LAK predicts that Bi2Mg2O7 [C2/m, No. 12] has an electron effective mass m* of 0.23 mₑ.

RPBE gives Cu3NbSe3S [R3m] (+2% biaxial strain in the (11-20) plane, other dimensions held) (remark: doubtful) an electron effective mass m* of 1.11 mₑ.

PBEsol predicts that Ta2SrBa3O9 [P63/mmc, No. 194] (biaxially strained by -1.6% in the (10-10) plane) has an electron effective mass m* of 1.17 mₑ.

r²SCAN gives CdZn2S3 [P3m1] an electron effective mass m* of 0.18 mₑ.

PBEsol gives Mg2H2SnO5 [Imm2, No. 44] an electron effective mass m* of 0.45 mₑ.

PBE gives monoclinic AlGaO3 (biaxially strained by +1.2% in the (010) plane) an electron effective mass m* of 0.31 mₑ.

PBEsol gives Ge3Si3N8 [P-6, No. 174] (biaxially strained by +2% in the (0001) plane) an electron effective mass m* of 0.35 mₑ.

LAK predicts that a 2D form of BiSb5Se2Te7 has an electron effective mass m* of 0.14 mₑ.

PBE predicts that a 2D form of GeSe (uniaxially strained in-plane by +1.6%, normal to a shortest lattice vector, remaining dimensions unchanged) (remark: doubtful: the k-points may have missed a band edge, or a crossing of bands) has an electron effective mass m* of 0.32 mₑ.

mBJ gives In4P3As [I-42m, No. 121] an electron effective mass m* of 0.10 mₑ.

rev-vdW-DF2 predicts that SI2 [P42/mnm] has an electron effective mass m* of 0.38 mₑ.

vdW-DF2 predicts that AgH4YO4 [P2/m, No. 10] has an electron effective mass m* of 0.43 mₑ.

PBEsol predicts that pyrochlore Mn2Y2O7 (remark: doubtful) has an electron effective mass m* of 0.85 mₑ.

optB88-vdW gives Hf2S3Se [P3m1, No. 156] (at 4 GPa) (remark: doubtful: the gap is so narrow that the bands may be inverted) an electron effective mass m* of 0.46 mₑ.

SCAN gives LaGeNO2 [I212121, No. 24] an electron effective mass m* of 0.35 mₑ.

PBEsol predicts that GeSi2 [P3m1, No. 156] (-1% [0001] uniaxial strain) has an electron effective mass m* of 0.27 mₑ.

PBEsol predicts that Lu4Ti3O12 [R-3] (-3% biaxial strain in the (0001) plane) (remark: doubtful) has an electron effective mass m* of 1.87 mₑ.

PBEsol predicts that Al2GaBN4 [Pmm2, No. 25] has an electron effective mass m* of 0.40 mₑ.

GLLB-SC predicts that monoclinic NaN3 has an electron effective mass m* of 1.37 mₑ.

r²SCAN predicts that In2SbAlN4 [I-4, No. 82] (remark: doubtful: the gap is so narrow that the bands may be inverted) has an electron effective mass m* of 0.58 mₑ.

r²SCAN gives double perovskite ReSr2LiO6 [Fm-3m, No. 225] an electron effective mass m* of 0.97 mₑ.

LDA predicts that AlGa2Sb3 [Imm2, No. 44] (remark: doubtful: the gap is so narrow that the bands may be inverted) has an electron effective mass m* of 0.02 mₑ.

PBEsol predicts that MnCd3Te4 [Pmm2, No. 25] (biaxially strained by +1.5% in the (001) plane) has an electron effective mass m* of 0.13 mₑ.

r²SCAN gives tetragonal TiCaO3 perovskite (-1% [110] uniaxial strain) (remark: doubtful) an electron effective mass m* of 0.82 mₑ.